First-principles data

Task: estimate the MACE-MPA-0 (machine-learned potential) result for B5AlP4As2 in Cm, no. 8.
Answer: Debye temperature from elastic wave velocities 581.9 K